First-principles data

1. Mg2Zn2CdSe4Te (Cm), 50% unlike-species pairs, Cm ordering: r²SCAN E − E(Cm order, 47% unlike pairs) -1.515 meV/atom
2. PbBi2O6 (P-31m): r²SCAN V/N 16.1 Å³/atom